## AgSn2Sb (R-3m)
r²SCAN+rVV10 results
4d-projected local density of states at the Fermi level per eV per silver atom: 0.044
5s-projected local density of states at the Fermi level per eV per tin atom: 0.077
5p-projected local density of states at the Fermi level per eV per tin atom: 0.45
5s-projected local density of states at the Fermi level per eV per antimony atom: 0.046
5p-projected local density of states at the Fermi level per eV per antimony atom: 0.28

## Fe4PdAl5 (P4/mmm)
DFT (r2SCAN) results
3d-projected local density of states at the Fermi level per eV per iron atom: 0.81
4d-projected local density of states at the Fermi level per eV per palladium atom: 0.16
3p-projected local density of states at the Fermi level per eV per aluminum atom: 0.14

## Cu3Cr4S8 (R3m)
DFT (r2SCAN) results
3d-projected local density of states at the Fermi level per eV per copper atom: 0.45
3d-projected local density of states at the Fermi level per eV per chromium atom: 0.26
3p-projected local density of states at the Fermi level per eV per sulfur atom: 0.33

## ZrRhPdSn (F-43m)
DFT (r2SCAN) results
4d-projected local density of states at the Fermi level per eV per zirconium atom: 0.84
4d-projected local density of states at the Fermi level per eV per rhodium atom: 0.60
4d-projected local density of states at the Fermi level per eV per palladium atom: 0.44
5s-projected local density of states at the Fermi level per eV per tin atom: 0.035
5p-projected local density of states at the Fermi level per eV per tin atom: 0.45

## YZrIr (Pnma)
DFT (r2SCAN) results
4d-projected local density of states at the Fermi level per eV per yttrium atom: 0.76
4d-projected local density of states at the Fermi level per eV per zirconium atom: 0.99
5d-projected local density of states at the Fermi level per eV per iridium atom: 0.22

## Ta3W2 (I4/mmm)
DFT (r2SCAN) results
5d-projected local density of states at the Fermi level per eV per tantalum atom: 0.65
5d-projected local density of states at the Fermi level per eV per tungsten atom: 0.85

## YFe7Co5 (Imm2)
DFT (r2SCAN) results
4d-projected local density of states at the Fermi level per eV per yttrium atom: 0.40
3d-projected local density of states at the Fermi level per eV per iron atom: 0.52
3d-projected local density of states at the Fermi level per eV per cobalt atom: 0.57

## KCoTaS3 (P21/m)
DFT (r2SCAN) results
3d-projected local density of states at the Fermi level per eV per cobalt atom: 0.36
5d-projected local density of states at the Fermi level per eV per tantalum atom: 0.44
3p-projected local density of states at the Fermi level per eV per sulfur atom: 0.040

## Ca2Pt3InAl4 (P-4m2)
DFT (r2SCAN) results
3d-projected local density of states at the Fermi level per eV per calcium atom: 0.43
5d-projected local density of states at the Fermi level per eV per platinum atom: 0.25
5s-projected local density of states at the Fermi level per eV per indium atom: 0.044
5p-projected local density of states at the Fermi level per eV per indium atom: 0.27
3p-projected local density of states at the Fermi level per eV per aluminum atom: 0.49

## Sr2Ni2In (Cmmm)
DFT (r2SCAN) results
4d-projected local density of states at the Fermi level per eV per strontium atom: 0.30
3d-projected local density of states at the Fermi level per eV per nickel atom: 0.69
5s-projected local density of states at the Fermi level per eV per indium atom: 0.039
5p-projected local density of states at the Fermi level per eV per indium atom: 0.58

## Sc7Ag2Te2 (Imm2)
DFT (r2SCAN) results
3d-projected local density of states at the Fermi level per eV per scandium atom: 1.01
4d-projected local density of states at the Fermi level per eV per silver atom: 0.062
5s-projected local density of states at the Fermi level per eV per tellurium atom: 0.007
5p-projected local density of states at the Fermi level per eV per tellurium atom: 0.036

## Li2PtAl2 (R-3m)
DFT (r2SCAN) results
5d-projected local density of states at the Fermi level per eV per platinum atom: 0.17
3p-projected local density of states at the Fermi level per eV per aluminum atom: 0.39